At the r2SCAN+rVV10 level, the reaction Si-CH3 + H2S → Si-SH + CH4 of one molecule with one Si-CH3 bond in amorphous hydrogenated silicon carbonitride (a-SiCN:H) containing 39 at.% hydrogen (Si₃₆N₂₂C₂₈H₅₄ model) (at one 1.86 Å bond picked as typical, with the attacked Si bonded to 2 N and 2 C, and the leaving C to 3 H and 1 Si at angles of 110°, 111° and 112° to the bond, in the product) (remark: the glass is a bond-switching model) shows a Bader charge of the attacked Si of 2.94 e and a Bader charge of the molecule's S of -0.72 e.